Simulation summary

According to RPBE, a single Mo adatom on one layer of pseudomorphic Pd on Cu(100) (remark: not checked against measurements; a lower route may have been missed; the adatom is metastable, as it's lower once it enters or rearranges the surface; the adatom is partly embedded, or the surface buckles under it; probably depends on the cell's size; functionals disagree on its spin; the added element's arrangement is assumed) has a lowest hopping diffusion barrier of 0.549 eV and an energy barrier for the exchange mechanism with a surface atom of 0.524 eV.

According to RPBE, a single Co adatom on the Ta(110) surface (remark: the same calculation in r2SCAN+rVV10 missed its lab check on barriers; functionals disagree on its spin) has a lowest hopping diffusion barrier of 0.515 eV.

According to RPBE, a single molybdenum adatom on W(110) whose surface layer is a quarter Ta (remark: not checked against measurements; the added element's arrangement is assumed) has a lowest hopping diffusion barrier of 1.326 eV.

At the RPBE level, a single W adatom on Ru(0001) with In in a quarter of its top layer (remark: not checked against measurements; the added element's arrangement is assumed) shows a lowest hopping diffusion barrier of 2.149 eV and an energy barrier for the exchange mechanism with a surface atom of 2.201 eV.

According to RPBE, a single W adatom on Ir(111) under 3% of biaxial compression (remark: not checked against measurements) has a lowest hopping diffusion barrier of 0.570 eV.

According to RPBE, a single Mo adatom on a pseudomorphic Ta monolayer on Mo(110) (remark: not checked against measurements; the added element's arrangement is assumed) has a lowest hopping diffusion barrier of 0.479 eV.